Computed values

We ran RPBE on Cu_5/NH-TiN(111) (full NH layer on the next N sites) (unreacted with the surface) (remark: the same calculation in r2SCAN+rVV10 missed its lab check; a lower flat form between the capping groups may have been missed; an idealized termination) and found that its energy of the heaped or upright form less the flat-lying form is -0.64 eV.

We ran r2SCAN+rVV10 on a 6-atom Ni cluster on α-cristobalite SiO2(101) with 4.9 F per nm² (unreacted with the surface) (remark: this method missed its lab check; rests on an intact structure that is metastable against reacting with the surface; the flat form isn't level) and found that its energy of the heaped or upright form less the flat-lying form is -1.43 eV.